Simulation summary

RPBE-D3//r2SCAN+rVV10 run on GaEt3 adsorbed on hydroxylated monoclinic HfO2(-111), with 2.3 terminal OH and 2.3 bridging OH per nm², coverage 0.76 per nm², intact (remark: not checked against measurements) finished: adsorbate binding energy E_b (more negative = stronger binding) = -1.27 eV
HSE06 on r2SCAN geometries run on amorphous InGaZnO4, O atom (bonded to 1 In, 1 Ga and 2 Zn; 2.98 Å from the defect) at interstitial H (charge +1; as a hydroxyl; nearest metals Ga at 2.4 Å, Zn at 2.5 Å, Zn at 2.7 Å, Zn at 2.8 Å and Ga at 2.9 Å) (remark: such values missed their lab check; a learned potential made the glass; includes a lasting rearrangement of the glass) finished: ¹⁷O C_Q = -2.85 MHz
r2SCAN+rVV10 run on tBuOH adsorbed on bare Co(0001), coverage 1.19 per nm², intact finished: energy cost of deforming the surface to its adsorbed geometry = 0.09 eV, E_def(adsorbate) = 0.04 eV, interaction energy (E_int) of the distorted fragments, adsorbate and surface = -1.00 eV, non-local van der Waals contribution to the adsorption energy = -0.41 eV
ωB97M(2)//PBE0-D3(BJ) run on gas-phase reaction Al(dmap)Cl2 → AlHCl2 + CH3N(CH3)CH2C(CH3)O, dmap: 1-dimethylamino-2-propoxide (remark: the same calculation in ωB97M-V missed its lab check on main-group barriers; the saddle lies below the separated products) finished: enthalpy of activation at 298 K for a single step = 250.5 kJ/mol
DFT-LDA run on scandium-doped Hf0.5Zr0.5O2 in the polar Pca2_1 phase, Sc on 6.25% of cation sites with compensating V_O on 1.56% of O sites, (001) film at -3% biaxial strain, one quasi-random Hf15Zr15Sc2O63 cell, single domain, axis 1 the long one and 3 along the polarization as counted from fluorite (remark: not checked against measurements) finished: elastic stiffness coefficient c11 (Voigt notation) = 466 GPa, elastic stiffness coefficient c22 (Voigt notation) = 404 GPa, elastic stiffness coefficient c33 (Voigt notation) = 445 GPa, elastic stiffness coefficient c23 (Voigt notation) = 171 GPa, elastic stiffness coefficient c13 (Voigt notation) = 161 GPa, elastic stiffness coefficient c12 (Voigt notation) = 238 GPa
HSE run on •N=Si2 center near the Si3N4 interface with polar GaN surfaces, 2.4 Å into the amorphous Si3N4 from interface 2, the N face, (000-1), of GaN against Si3N4, total charge +1, reaction: N-H + H on an anion → bare N + H2 (remark: one path at one site in one model; not checked against measurements) finished: energy of the initial configuration referenced to the lone neutral dangling bond, a free H2 molecule and a hole at the GaN VBM = -3.58 eV, transition state (TS) energy with the zero set at the non-interacting neutral dangling bond, gas-phase H2 and GaN valence-band-edge hole = -0.42 eV
r²SCAN run on amorphous In-Ga-Zn-O (In:Ga:Zn = 2:3:1), O atom (bonded to 1 In, 1 Ga and 1 Zn; 2.76 Å from the defect) at an O vacancy holding two H (charge 0; as two H on metals; the missing O was bonded to 1 In and 2 Ga; nearest metals Ga at 1.8 Å, In at 2.1 Å, Ga at 2.5 Å, Zn at 3.3 Å and Ga at 3.4 Å) (remark: not checked against measurements; a learned potential made the glass; with the core hole its sign may differ) finished: initial-state O 1s core-level shift (CLS) from the mean O binding energy in the defect-free film = -0.39 eV, initial-state chemical shift of the O 1s XPS binding energy from the same atom's defect-free value = -0.12 eV
transition-state theory on HSE06-D3(BJ)//r2SCAN+rVV10 with a ωB97M-V cluster correction run on Ge(111):Cl, reaction SiH4(g) + Cl* → H* + SiH3Cl(g) (exchange with a surface group; the two bonds swap partners) at a surface Ge atom, 1.25 nm² cell (remark: not checked against measurements) finished: lg(r/s⁻¹) per free surface site, gas → TS, 1 Torr, 300 °C = -13.4, lg(r/s⁻¹) per free surface site, gas → TS, 1 Torr, 400 °C = -10.9, lg(r/s⁻¹) per free surface site, gas → TS, 1 Torr, 500 °C = -9.1
ωB97M-V//ωB97X-D3(BJ) run on gaseous NiOBr, name: bromooxonickel finished: 2S+1 (ground state) = 4
harmonic transition-state theory on RPBE//rev-vdW-DF2 run on Si2H6_ads + Br_ads → SiH3SiH2_ads + HBr_ads on the Si termination of hexagonal MoSi2(10-11) (remark: a bond is so stretched that an adsorbate may be little more than its pieces) finished: 300 °C reverse rate constant per site at unit coverages, log10(k/s⁻¹) = 3.8
rev-vdW-DF2 run on reaction Rh(acac)(CO)2(g) + 1/2 SiH4(g) → Rh(s) + 1/2 SiH3OC(CH3)(CHC(CH3)(O))(g) + 2 CHCOH(g) + 1/2 CO2(g), acac: acetylacetonate (remark: this method missed its lab check, putting depositions too far uphill) finished: electronic energy of reaction = 4.83 eV, thermodynamic driving force as ΔG of reaction at 200 °C, each gas at 1 bar = 3.51 eV, thermodynamic driving force as ΔG of reaction at 300 °C, each gas at 1 bar = 3.25 eV, thermodynamic driving force as ΔG of reaction at 400 °C, each gas at 1 bar = 2.99 eV
HSE06 on r2SCAN+rVV10 geometries run on freestanding (110)-oriented tetragonal Hf0.5Zr0.5O2 (P42/nmc) thin film with a thickness of 6 cation layers, indexed on a 3.6 × 3.6 × 5.2 Å cell, Hf and Zr in alternate planes, with 2 H2O taken up on each face per 26 Å² cell (remark: this method missed its lab check; it may have no barrier to the lower form; sensitive to the arrangement of H; only metastable; the k-mesh can miss a band edge) finished: average bulk-referenced IP of the two surfaces = 6.74 eV
PBEsol + non-self-consistent spin-orbit coupling on rescaled r2SCAN geometries run on W (Im-3m), free-standing 0.22 nm thick (110) film, 1 atomic layer, 300 K, current along [001] (remark: not checked against measurements) finished: Sharvin conductance per unit width = 9.14 G₀/nm, ballistic conductance per unit area = 3.17 ×10¹⁵ S/m², ballistic conductance per unit area normalised by its bulk value = 3.56, conductivity normalised by its bulk value at the same constant τ = 2.75
a collision-limit estimate on CCSD(T)//PBE0-D3(BJ) run on gas-phase reaction [Ag(NEt2)]2 → 2 Ag(NEt2) (remark: not checked against measurements) finished: common logarithm of an upper bound on the high-pressure-limit rate constant in s⁻¹ at 200 °C = -2.8, common logarithm of an upper bound on the high-pressure-limit rate constant in s⁻¹ at 300 °C = 1.3, common logarithm of an upper bound on the high-pressure-limit rate constant in s⁻¹ at 400 °C = 4.1
transition-state theory on rev-vdW-DF2//r2SCAN+rVV10 run on clean silicon (001) 2×1 surface with one carbon atom in the nearest like top-layer site not bonded to the site, reaction PH3(g) → PH2* + H* (dissociative adsorption) at the two atoms of one dimer (bare Si and bare Si), 2.36 nm² cell (remark: r2SCAN+rVV10 missed its lab check on barriers) finished: lg(r/s⁻¹) per free surface site, gas → TS, 1 Torr, 600 °C = 4.6, lg(r/s⁻¹) per free surface site, gas → TS, 1 Torr, 800 °C = 4.2, lg(r/s⁻¹) per free surface site, gas → TS, 1 Torr, 1000 °C = 4.0, log10 of the rate coefficient in s⁻¹ for crossing the barrier out of the adsorbed state at 400 °C = 8.1, log10 of the rate coefficient in s⁻¹ for crossing the barrier out of the adsorbed state at 600 °C = 9.1, log10 of the rate coefficient in s⁻¹ for crossing the barrier out of the adsorbed state at 800 °C = 9.8
harmonic transition-state theory on rev-vdW-DF2 run on the reaction CH3CH(CH2)CH3* → CH3C(CH2)CH3* + H* on Al-terminated Al3Ta(110) (remark: this method missed its lab check on barriers) finished: log10 k_fwd (s⁻¹) at 200 °C = 4.2, log10 k_fwd (s⁻¹) at 300 °C = 5.8, log10 k_fwd (s⁻¹) at 400 °C = 6.9, 300 °C reverse rate constant per site at unit coverages, log10(k/s⁻¹) = 10.2
ωB97M-V//ωB97X-D3(BJ) run on Cl atom loss from gas-phase MgCl(OH)⁻ to give Mg(OH)⁻ (remark: not checked against measurements) finished: ΔE of dissociation at 0 K = 4.25 eV
HSE run on polar orthorhombic (Pca21) HfO2 with Al on 6.25% of the cation sites, Si on 3.12% of the cation sites and compensating vacancies on 1.56% of the O sites, stress-free, one quasi-random Hf29Al2SiO63 cell, single domain, axis 1 the long one and 3 along the polarization as counted from fluorite (remark: not checked against measurements; the polar phase is strongly distorted) finished: piezoelectric stress constant e33 = -1.70 C m⁻², piezoelectric stress constant e31 = -2.22 C m⁻², piezoelectric stress constant e32 = -1.43 C m⁻², piezoelectric stress constant e15 = -0.50 C m⁻², piezoelectric stress constant e24 = 0.74 C m⁻²
ωB97X-D3(BJ) run on gaseous PtS2, name: platinum disulfide finished: Pt–S distance (center to ligand) = 2.083 Å, angle subtended at Pt by two S atoms = 153 °
r²SCAN run on gallium zinc oxide (amorphous, 1 Ga per 1 Zn), Ga atom (bonded to 4 O; 3.86 Å from the defect) at interstitial H (charge -1; as a hydroxyl; nearest metals Ga at 2.4 Å, Zn at 2.4 Å, Zn at 2.7 Å, Zn at 3.1 Å and Zn at 3.2 Å) (remark: not checked against measurements; a learned potential made the glass; metals trap two of the electrons, and in HSE06 such forms are almost never as stable as charge +1; includes a lasting rearrangement of the glass; without the cell's charged background, about 0.2 eV higher per unit of positive charge; with the core hole its sign may differ) finished: initial-state Ga 1s core-level shift (CLS) from the mean Ga binding energy in the defect-free film = -0.24 eV, initial-state chemical shift of the Ga 1s XPS binding energy from the same atom's defect-free value = -0.04 eV
r2SCAN+rVV10 run on free-standing (110) film of 11 cation layers cut from zinc blende (F-43m) GaN, indexed on a 4.5 × 4.5 × 4.5 Å cell, bare (remark: not checked against measurements) finished: cation layer 1 effective coordination number (layers numbered from the surface, mean of top and bottom) = 3.0, cation layer 2 effective coordination number (layers numbered from the surface, mean of top and bottom) = 4.0, cation layer 3 effective coordination number (layers numbered from the surface, mean of top and bottom) = 4.0, cation layer 4 effective coordination number (layers numbered from the surface, mean of top and bottom) = 4.0, cation layer 5 effective coordination number (layers numbered from the surface, mean of top and bottom) = 4.0, cation layer 6 effective coordination number (layers numbered from the surface, mean of top and bottom) = 4.0
r2SCAN+rVV10//rev-vdW-DF2 run on reaction Ru(dmpd)2(g) + 3 H2(g) → Ru(s) + 7 C2H4(g), dmpd: 2,4-dimethylpentadienyl (remark: this method missed its lab check, putting depositions too far uphill) finished: electronic energy of reaction = 2.69 eV, thermodynamic driving force as ΔG of reaction at 200 °C, each gas at 1 bar = -0.22 eV, thermodynamic driving force as ΔG of reaction at 300 °C, each gas at 1 bar = -0.84 eV, thermodynamic driving force as ΔG of reaction at 400 °C, each gas at 1 bar = -1.45 eV
r2SCAN ΔSCF on r2SCAN+rVV10 geometries run on 2×1-reconstructed Si(100) slab with both atoms of every dimer singly H-terminated, O atom (in C2H4O2; bonded to H and C) of reacted acetic acid (inserted into a surface Si-Si bond), coverage 0.85 per nm² (remark: not checked against measurements; other products may be lower) finished: O 1s CLS vs. gaseous AcOH (O site bonded to H and C) = -2.53 eV, initial-state part of the O 1s shift (relative to O bonded to H and C in gaseous AcOH) = -0.37 eV, final-state (screening) part of the O 1s shift (relative to O bonded to H and C in gaseous AcOH) = -2.16 eV
r2SCAN on HSE06 geometries run on anatase TiO2, O-site vacancy next to a Ti-site vacancy, charge -1, spin 1/2, about Cs symmetry, nucleus: O with 3 Ti at 1.94 to 1.98 Å, 2.65 Å from the atom with the most spin, mean of 2 alike (remark: this charge is never the stable one; in a test radical the isotropic part was over 25% off the all-electron value) finished: isotropic hyperfine parameter a for ¹⁷O = -13.4 MHz, A_dip(¹⁷O) (A∥ = A_iso + 2A_dip) = -8.55 MHz